[r²SCAN+rVV10] BiSb3Se6, sheet: electron affinity = 4.99 eV
[HSE06@PBE] Ge2SSe, 2D sheet: electron affinity = 3.08 eV